Calculated properties

Compound & Space group & Case & Theory & Remark & Result \\
\hline
wurtzite aluminum nitride & P6$_{3}$mc & Al-on-N antisite defect (AlN), total magnetic moment 1 μB for q = +3 and 0 μB for q = +2, metastable configuration at q = +2 & r²SCAN & one charge is never the lowest (negative U); this method missed its lab check & triple donor level (2+/3+) above E$_{v}$ 1.98 eV; triple donor level (2+/3+) below E$_{c}$ 2.92 eV \\
ordered GeSe$_{0.75}$S$_{0.25}$ & P$\bar{1}$ & Mg interstitial (Mg$_{\mathrm{i}}$), ordered phase of the alloy & r2SCAN+rVV10 with HSE06 band edges & a lower state may be missing; the guest may have taken a host atom's site & transition level (0/2+) above E$_{v}$ 0.78 eV; transition level (0/2+) below E$_{c}$ 0.68 eV \\
ordered Ga$_{0.25}$Al$_{0.75}$P & P$\bar{4}$3m & Co dopant on a Ga site (CoGa), ordered phase of the alloy & r2SCAN with HSE06 band edges & less sure for a partly filled d or f shell; this method missed its lab check & donor level (0/+) above E$_{v}$ 0.38 eV; donor level (0/+) below E$_{c}$ 1.93 eV; acceptor level (-/0) above E$_{v}$ 0.67 eV; acceptor level (-/0) below E$_{c}$ 1.63 eV \\
ordered Mg$_{0.125}$Zn$_{0.875}$Se & F$\bar{4}$3m & N dopant on a Se site (NSe), ordered alloy, 16e site, 3 Zn + 1 Mg neighbours at a mean 2.47 Å & r2SCAN with HSE06 band edges + a polaron self-interaction correction & may be too deep; the host's gap may be too narrow; this method missed its lab check & acceptor level (-/0) above E$_{v}$ 0.16 eV; acceptor level (-/0) below E$_{c}$ 2.33 eV \\